Calculated properties

* MgZn4O5 (P3m1), Zn vacancy, site 1a at 0 0 0.4: r2SCAN with HSE06 band edges unpaired electron number in the q = 0 state 2, unpaired electron number in the q = -1 state 1, unpaired electron number in the q = -2 state 0.00